First-principles data

According to r2SCAN, an O atom (bonded to 3 In; 3.56 Å from the defect) at interstitial H (charge +1; as a hydroxyl; nearest metals Zn at 2.4 Å, Zn at 2.4 Å, Ga at 2.7 Å, In at 2.9 Å and Zn at 3.4 Å) in low-density a-InGaZnO4 (ρ = 4.75 g/cm³) (remark: such values missed their lab check; a learned potential made the glass) has a quadrupole coupling C_Q of ¹⁷O of 4.78 MHz and a field-gradient asymmetry η of 0.24.